Formula, Symmetry, Case, Method, Remark, Result
Ge2N2O, Cmc21, "Re on the Ge site, doped with 12.5% rhenium", GW (G0W0@r2SCAN), -, computed largest energy gap near the Fermi level 2.223 eV; computed E_LUMO − E_HOMO 1.854 eV
CdHg2Te3, Pmm2, "neutral Cd monovacancy, supercell of 24 atoms", r²SCAN, -, mean outward displacement of first-shell atoms from the defect site -0.233 Å; largest displacement magnitude among host-lattice atoms 0.285 Å
In5AlN4P2, P3m1, "Zn substituting for In (site 5 of 5), 20% Zn", HSE06, -, average DOS within approximately ±0.4 eV of the Fermi level 0.105 states/eV per atom
Pt2Cu2Al, R-3m, "Fe substituting for Pt, 1 in 14", r²SCAN, -, substitution energy -0.23 eV
NiPbF6, R-3, "(10-10) surface, 6.0 Å film", r2SCAN+rVV10, -, largest atomic spin magnetic moment 1.745 μB
Ag2Al (010), P21/m, 7.5-Å-thick slab, HISS, -, average DOS within approximately ±0.2 eV of the Fermi level 0.223 states/eV per atom
SnGe5Si8, Imm2, "P on the Ge site (site 3 of 5), 1 of 10 replaced", LDA, doubtful: it includes the strain energy of another functional's geometry, substitution energy 0.35 eV
Fe3Ge, Fm-3m, "Sb substituting for Ge, 1 in 8", r²SCAN, -, a 5.787 Å; average bond length at the dopant site (8 nearest neighbors) 2.578 Å; ΔV/V (per-atom volumes) 1.815 %